Computed values

monoclinic gallia, C<sub>Ga</sub>, tetrahedral Ga site, +1 charge state, off-center C, free-carrier scattering neglected, defect concentration 1 × 10²⁰ cm⁻³ / PBEsol (partly with r2SCAN force constants) + T-matrix and Boltzmann transport (remark: the same calculation in r2SCAN missed its lab check on dopants that give free carriers; the defect's scattering is probably a little low) / average inverse relaxation time for phonon-defect scattering at 1.5 THz 3.9 ns⁻¹ / average inverse relaxation time for phonon-defect scattering at 2 THz 13 ns⁻¹ / average inverse relaxation time for phonon-defect scattering at 3 THz 74 ns⁻¹ / average inverse relaxation time for phonon-defect scattering at 4 THz 83 ns⁻¹ / average inverse relaxation time for phonon-defect scattering at 6 THz 130 ns⁻¹
clean RuAl(110), surface Ru atom (bonded to H, 6 Al and 4 Ru; level with the adsorbate-free surface's top heavy atom) beside reacted (benzene)(1,3-cyclohexadiene)ruthenium (split into C12H13Ru (on Al and Ru) and H (on Ru)), coverage = 1.00/nm2 / r2SCAN+rVV10 (remark: other products may be lower) / Ru-H bond distance 1.80 Å / shortest Ru–Al bond length 2.56 Å / longest Ru–Al bond length 2.62 Å / length of the shortest ruthenium–ruthenium bond 2.95 Å / largest bonded Ru–Ru distance 3.03 Å
reaction SiCl2OCH(CH2N(CH3)2)(CH3)* → dmap* + SiCl2* on Ni/Si-terminated NiSi(010) (axes b < a < c), dmap: 1-dimethylamino-2-propoxide / harmonic transition-state theory on rev-vdW-DF2 (remark: this method missed its lab check on barriers) / common logarithm of the rate constant of the back reaction in s⁻¹ per site, at 300 °C and unit coverages 5.6
pristine aluminum (111) substrate, C atom (in CH3; bonded to 3 H, and to Al of the surface) of reacted InMe3 (split into C2H6In (on Al) and CH3 (on Al)), coverage = 0.91/nm2 / RPBE ΔSCF on r2SCAN+rVV10 geometries (remark: its lab check passed, but had no case like this; other products may be lower) / C 1s core-level binding energy (CLBE, Fermi-level reference, aligned to one measured peak) 283.18 eV
interstitial C at the asymmetric 52.2° grain boundary (3 -4 0)/(2 -11 10) (Σ75) in fcc Ir, site ranked 2 of 160 from the most stable by a learned potential, 0.9 solute atoms per nm² / LAK + Landauer transport (remark: the same calculation in r2SCAN missed its lab check on pure metals' clean boundaries) / change in specific resistance relative to the clean grain boundary 0.018 fΩ m² / resistance–area product (RA) 0.634 fΩ m² / average reflection probability R for electrons incident from the (3 -4 0) grain 56.1 % / average reflection probability R for electrons incident from the (2 -11 10) grain 55.4 % / specific Landauer conductance (per unit area) 0.8801 ×10¹⁵ S/m²
amorphous multicomponent oxide with In, Ga and Zn cations in a mole ratio of 2:1:1, O atom (bonded to 3 In and 1 Ga; 3.69 Å from the defect) at interstitial H (charge +1; as a hydroxyl; nearest metals Ga at 2.5 Å, In at 2.7 Å, In at 3.0 Å, In at 3.3 Å and Zn at 3.5 Å) / LAK on r2SCAN geometries (remark: such values missed their lab check; a learned potential made the glass) / C_Q (e²qQ/h) of ¹⁷O -3.03 MHz
V_O in a-In-Ga-Zn-O (In:Ga:Zn = 3:1:1), N = 168 atoms, sample 6, E<sub>F</sub> − E<sub>CBM</sub> = 0, with respect to ½O<sub>2</sub> / DD-PBE0 (remark: a learned potential made the glass; not checked against measurements) / ΔE<sub>f</sub>(min) + ΔE<sub>m</sub>(long-range) for charge state +2 4.05 eV
N atom transfer from adsorbed HCN to the Si-terminated (112) surface of tetragonal WSi<sub>2</sub>, leaving CH* / r2SCAN+rVV10//rev-vdW-DF2 (remark: not checked against measurements; the surface itself rearranges) / reaction energy with each species adsorbed separately -1.05 eV
Ca2AgSi3 (Fmmm), r2SCAN structure, axes a < b < c / LAK / specific Sharvin conductance, (001) plane 0.0972 ×10¹⁵ S/m² / specific Sharvin conductance, (100) plane 0.137 ×10¹⁵ S/m² / specific Sharvin conductance, (010) plane 0.0783 ×10¹⁵ S/m² / specific Sharvin conductance, (110) plane 0.110 ×10¹⁵ S/m² / specific Sharvin conductance, (101) plane 0.126 ×10¹⁵ S/m² / specific Sharvin conductance, (011) plane 0.0888 ×10¹⁵ S/m²
monoclinic Pd<sub>5</sub>B<sub>2</sub> (C2/c, #15), r2SCAN-optimized geometry with lattice parameters b < c < a / DFT-HSE06 / resistivity times electron mean free path (same λ for all states, from the directional mean of the conductivity) 15.2 ×10⁻¹⁶ Ω m²
HfO<sub>2</sub>(-111) (monoclinic, clean surface), C atom (bonded to H and 2 O, and to O of the surface) of intact adsorbed HCOOH, coverage = 0.76/nm2 / PBEsol ΔSCF on r2SCAN+rVV10 geometries (remark: not checked against measurements; at best metastable, as a reacted form is lower) / C 1s binding energy shift vs. gaseous HCOOH (reference C bonded to H and 2 O) -1.37 eV
Mo(CO)4 adsorbed on the Si-terminated (112) surface of tetragonal MoSi2 / rev-vdW-DF2 (remark: this method missed its lab check; some starts fell apart, so it may be short-lived) / formation energy ΔE<sub>f</sub> with respect to solid molybdenum and gaseous CH<sub>4</sub>, H<sub>2</sub>O and H<sub>2</sub> 6.00 eV